Computed values

Within DFT-HSE06, AuPN2 (I-42d, No. 122) is found to have a calculated band gap of 1.8 eV. ScZn3InO6 (scandium zinc indium oxide) (R3m, No. 160) (2 GPa) was studied in DFT-r2SCAN, where its calculated band gap equals 1.9 eV.